DFT results

Within HSE06 on r2SCAN geometries, an In atom (neighbours O at 2.05, 2.07, 2.08, 2.15 and 2.44 Å; nearest metal Zn at 3.00 Å; 4.94 Å from the defect) at an O vacancy (charge +1; the missing O was bonded to 1 In, 1 Ga and 1 Zn; nearest metals Ga at 1.7 Å, Zn at 1.9 Å, In at 2.3 Å, Ga at 2.8 Å and Ga at 3.3 Å) in low-density a-InGaZnO4 (ρ = 5.53 g/cm³) (remark: not checked against measurements; a learned potential made the glass; this method's Ga and In couplings were 30 to 70% too small in two measured radicals; the isotropic part lacks core polarization; this form is never the stable one in HSE06) is found to have a ¹¹⁵In isotropic hyperfine coupling constant of 78.5 MHz, a ¹¹⁵In A-tensor principal value (smallest by absolute value) of 73.5 MHz, a ¹¹⁵In hyperfine coupling tensor principal component (intermediate in magnitude) of 74.0 MHz and a ¹¹⁵In hyperfine coupling tensor principal component (largest in magnitude) of 88.1 MHz.